Computed values

With a learned potential (on structures that it relaxed and DFT didn't), we obtain for Ca3Ga2Ge3O12 (Ia-3d) (ion: H, by: interstitial, directions: 3) a MLFF-predicted migration energy Em for 3D diffusion of H_i of 0.56 eV.
Calculations on GaLiO2 (I-42d, tetragonal) (ion: H, by: interstitial, directions: 3) with a learned potential (on structures that it relaxed and DFT didn't) yield a MLFF-predicted migration energy Em for 3D diffusion of H_i of 0.46 eV.